DFT results

1. Zr2Pd2Au (space group Cmcm, no. 63): r2SCAN maximum ρλ over the transport axes 19.8 ×10⁻¹⁶ Ω m²
2. La2MgPt3Zn4 (space group P-4m2, no. 115): r2SCAN maximum ρλ over the transport axes 30.2 ×10⁻¹⁶ Ω m²
3. PdAu2In2 (space group R-3m, no. 166): r2SCAN maximum ρλ over the transport axes 13.0 ×10⁻¹⁶ Ω m²
4. Ti6IrPd (space group I4/mmm, no. 139): r2SCAN maximum ρλ over the transport axes 20.8 ×10⁻¹⁶ Ω m²
5. VCrC (space group P21/c, no. 14): r2SCAN maximum ρλ over the transport axes 33.8 ×10⁻¹⁶ Ω m²
6. MnAu8Al2 (space group P-1): r2SCAN maximum ρλ over the transport axes 18.0 ×10⁻¹⁶ Ω m², spin polarisation of the current 5 %
7. YSc2Ag3 (space group P4/mmm, no. 123): r2SCAN maximum ρλ over the transport axes 18.2 ×10⁻¹⁶ Ω m²
8. Cr2Rh2N (space group R-3m): r2SCAN maximum ρλ over the transport axes 23.8 ×10⁻¹⁶ Ω m²
9. Y2MgRh4Sn3 (space group P-4m2, no. 115): r2SCAN maximum ρλ over the transport axes 19.9 ×10⁻¹⁶ Ω m²
10. Sc4Ru2PdCu (space group R-3m, no. 166): r2SCAN maximum ρλ over the transport axes 14.1 ×10⁻¹⁶ Ω m²
11. Sr2RhAuIn4 (space group Amm2, no. 38): r2SCAN maximum ρλ over the transport axes 27.1 ×10⁻¹⁶ Ω m²
12. CoPd5Se (space group P4/mmm): r2SCAN maximum ρλ over the transport axes 25.7 ×10⁻¹⁶ Ω m²
13. La4Ga3 (space group R-3m, no. 166): r2SCAN maximum ρλ over the transport axes 21.8 ×10⁻¹⁶ Ω m²
14. Mg6PtZn (space group I4/mmm, no. 139): r2SCAN maximum ρλ over the transport axes 15.9 ×10⁻¹⁶ Ω m²
15. SrYNi2P2 (space group P63/mmc): r2SCAN maximum ρλ over the transport axes 377 ×10⁻¹⁶ Ω m²
16. CePdAs (space group P63/mmc, no. 194): r2SCAN maximum ρλ over the transport axes 264 ×10⁻¹⁶ Ω m², spin polarisation of the current -14 %
17. InWO2 (space group C2/m, no. 12): r²SCAN+U maximum ρλ over the transport axes 95.8 ×10⁻¹⁶ Ω m²
18. ScHfZn3 (space group Cmcm): r2SCAN maximum ρλ over the transport axes 33.2 ×10⁻¹⁶ Ω m²
19. Ir3Zn5 (space group I4/mmm, no. 139): r2SCAN maximum ρλ over the transport axes 17.0 ×10⁻¹⁶ Ω m²
20. Cu5Zn (space group P-62m, no. 189): r2SCAN maximum ρλ over the transport axes 7.91 ×10⁻¹⁶ Ω m²
21. Ca3Rh2Pd2As4 (space group P-3m1, no. 164): r2SCAN maximum ρλ over the transport axes 296 ×10⁻¹⁶ Ω m²
22. NdMn2 (space group Ama2, no. 40): r2SCAN maximum ρλ over the transport axes 43.0 ×10⁻¹⁶ Ω m², spin polarisation of the current -43 %
23. Ta10Ge6C (space group P-31m): r2SCAN maximum ρλ over the transport axes 18.2 ×10⁻¹⁶ Ω m²
24. Y3IrGa3Ge2 (space group P-62m, no. 189): r2SCAN maximum ρλ over the transport axes 39.6 ×10⁻¹⁶ Ω m²
25. ScZr2GaC (space group P4/mmm, no. 123): r2SCAN maximum ρλ over the transport axes 17.8 ×10⁻¹⁶ Ω m²
26. ScZn4Al (space group C2/m): r2SCAN maximum ρλ over the transport axes 14.6 ×10⁻¹⁶ Ω m²
27. YFeAl11 (space group C2/m, no. 12): r2SCAN maximum ρλ over the transport axes 25.6 ×10⁻¹⁶ Ω m²
28. Cr2Ni5Rh2 (space group P-1, no. 2): r2SCAN maximum ρλ over the transport axes 15.7 ×10⁻¹⁶ Ω m², spin polarisation of the current 7 %
29. CaCoAgGe (space group P4/nmm, no. 129): r2SCAN maximum ρλ over the transport axes 21.4 ×10⁻¹⁶ Ω m²
30. LaTiPt2Zn (space group I-4m2, no. 119): r2SCAN maximum ρλ over the transport axes 29.6 ×10⁻¹⁶ Ω m², spin polarisation of the current -16 %
31. Ca2Pd3SnGe4 (space group P-4m2, no. 115): r2SCAN maximum ρλ over the transport axes 25.4 ×10⁻¹⁶ Ω m²
32. Sc3CuAu2 (space group P4/mmm, no. 123): r2SCAN maximum ρλ over the transport axes 14.8 ×10⁻¹⁶ Ω m²